First-principles data

intermetallic Cu3AuZn4 in P4/mmm, No. 123; PBEsol (remark: without LO-TO splitting); highest phonon wavenumber at q = 0 (without LO–TO splitting) 206 cm⁻¹
ordered Si0.5Ge0.5C in P-4m2, No. 115; GFN1-xTB (tight binding); mixing energy relative to SiC and GeC in the F-43m structure -76.67 meV per atom
CsYIn2I4Br2 in P1; r2SCAN; volume per atom 46.7 Å³/atom
barium yttrium silver sulfide (Ba2YAg5S6) in C2/m, No. 12, (010) in-plane biaxial strain of -0.5%; PBEsol; lowest zone-center optical phonon frequency (negative if imaginary) 36.08 cm⁻¹; one-third of the trace of the high-frequency dielectric tensor 7.780; directionally averaged long-wavelength refractive index 2.789
AgCd2InS4 in I-42m, -3% biaxial strain in the (001) plane; LDA; lowest zone-center optical phonon frequency (negative if imaginary) 40.07 cm⁻¹
titanium aluminum nitride (Ti2AlN) in R-3m, No. 166; BLYP; near-Fermi-level density of states (DOS, window half-width ≈ 0.2 eV) 0.516 states/eV per atom; mean carrier speed at the Fermi energy 2.942 10⁵ m/s
ZnAlAsS in R3m, No. 160, +3% biaxial strain parallel to (10-10), zero out-of-plane strain; HSE06; calculated smallest direct gap 1.903 eV
Mg2Zn3CdSe2Te4 in C2, No. 5; PBEsol; formation energy from the elements -0.62 eV per atom
Sr2GeSe3 in P-3m1, No. 164; HSE06; calculated E_g 2.14 eV
zirconium monosulfide in P4/nmm, No. 129; HSE12s; calculated E_g 0.00 eV [observed: ZrS (NaCl type, Fm-3m): band gap 0 eV (a metal, no gap)]
KNaIn2I2Br2 in P2/m, No. 10; r2SCAN (remark: doubtful: the cell and its end members may not have kept one structure); mixing energy relative to KNaIn2I4 and KNaIn2Br4 in the P2/m structure 10.42 meV per atom
scandium silver selenide (Sc5AgSe8) in F-43m, No. 216; rev-vdW-DF2; volume per atom 25.4 Å³/atom
sodium copper niobium sulfide (Na2CuNbS4) in I-42m, No. 121; HSE06; formation energy from the elements -0.98 eV per atom
HgTe in P3221, +3.6% shear strain between [11-20] and [0001]; optB88-vdW; lowest zone-center optical phonon frequency (negative if imaginary) 22.47 cm⁻¹
tungsten vanadium nitride (WV2N) in C2/m, No. 12; r2SCAN; near-Fermi-level density of states (DOS, window half-width ≈ 0.2 eV) 0.661 states/eV per atom; mean carrier speed at the Fermi energy 3.947 10⁵ m/s; polarization-averaged intraband plasma energy 5.484 eV; bulk resistivity × MFP, directional mean 7.898 10⁻¹⁶ Ω m²
calcium magnesium nitride (Ca3Mg3N4) in C2, No. 5; MACE-MPA-0+D3(BJ) (machine-learned potential); volume per atom 14.6 Å³/atom
ZnAgAsO4 in Cmcm, No. 63; PBEsol (remark: without LO-TO splitting); highest phonon wavenumber at q = 0 (without LO–TO splitting) 815 cm⁻¹
rubidium sodium magnesium phosphide (RbNaMg2P2) in P4mm, No. 99; PET-MAD-S 1.6+D3(BJ) (machine-learned potential) (remark: without LO-TO splitting); highest phonon wavenumber at q = 0 (without LO–TO splitting) 356 cm⁻¹
ordered MgTe0.25Se0.75 in Pm-3m, No. 221, (111) in-plane biaxial strain of -1%; r2SCAN; volume per atom 21.7 Å³/atom
CdSnGePAs in P1; r²SCAN+SOC; volume per atom 24.1 Å³/atom
ScZr4NbSi4 in P4/m; rev-vdW-DF2 (remark: doubtful: it includes the strain energy of another functional's geometry); formation energy from the elements -0.86 eV per atom
ScTeSe in Cm, No. 8; rev-vdW-DF2 (remark: doubtful: it includes the strain energy of another functional's geometry); mixing energy relative to ScSe2 and ScTe2 in the C2/m structure 29.03 meV per atom
ordered Sr0.5Ca0.5O in P-4m2, No. 115; RPA@r²SCAN; mixing energy relative to CaO and SrO in the F-43m structure 11.74 meV per atom
intermetallic WNi6Zn in P4/mmm, No. 123, (001) in-plane biaxial strain of -1%; PBEsol; near-Fermi-level density of states (DOS, window half-width ≈ 0.2 eV) 0.260 states/eV per atom; strain energy 2.328 meV per atom; average in-plane normal stress (+ tensile, − compressive) -3.375 GPa